Simulation summary

At the PBE level, Zr3NbTi4Si8 (zirconium niobium titanium silicide) (Pmm2, orthorhombic) shows a distance from Ti to its farthest first-shell neighbor of 2.993 Å.
According to r2SCAN, Ge4 Si4 Ti3 Zr1 (C2, monoclinic) (uniaxial strain ∥ [001]: +0.5%) has a distance from Ti to its farthest first-shell neighbor of 3.338 Å and an average transverse strain of -0.107 %.
At the PBE level, the Ti-Sn compound Ti3Sn (Cmcm, orthorhombic) (-1% equibiaxial strain in (010)) shows a distance from Ti to its farthest first-shell neighbor of 3.084 Å and a strain perpendicular to the (010) plane of 0.945 %.
According to PBE, ZrTi3Si4 (zirconium titanium silicide) (Cc, monoclinic) (+1.5% equibiaxial strain in (001)) has a distance from Ti to its farthest first-shell neighbor of 2.879 Å and a strain perpendicular to the (001) plane of -0.756 %.